First-principles data

crystal & case & method & remark & ΔH$_{rxn}$(298 K) [eV] \\
\hline
reaction Ru(acac)3(g) + 3/2 SiH(CH3)3(g) → Ru(s) + 3/2 SiH3OC(CH3)(CHC(CH3)(O))(g) + 21/4 C2H4(g) + 3/2 CO2(g) & acac: acetylacetonate & ωB97M(2) with measured sublimation enthalpies & the same calculation in ωB97M-V missed its lab check & 4.53 \\
reaction Mo(CH2CHCH2)Cp(CO)2(g) + 8 H2O(g) → Mo(s) + 10 CO(g) + 13 H2(g) & - & CCSD(T) with measured sublimation enthalpies & - & 9.94 \\
the reaction 1/2 [RhCl(PF3)2]2(g) + 1/10 Si2H6(g) → Rh(s) + 2 PF3(g) + 1/5 SiCl2(g) + 3/5 HCl(g) & - & CCSD(T) with measured sublimation enthalpies & - & 0.91 \\